Simulation summary

formula	symmetry	system	functional	result
Hg3ZnS4	#215	gap: own, wavelength: 589, thickness: 500	r2SCAN+rVV10	calculated absorption onset offset E_onset − E_g 0.08 eV; calculated Kane energy at the minimum direct band gap 7.63 eV; 589 nm refractive index 2.93; birefringence (λ = 589 nm) 0.000
HfV2O6	#60	gap: HSE06, wavelength: 589, thickness: 500	an independent-particle absorption spectrum (r2SCAN+U, shifted to HSE06's gap)	calculated absorption onset offset E_onset − E_g 0.21 eV; 589 nm refractive index 2.61; birefringence (λ = 589 nm) 0.326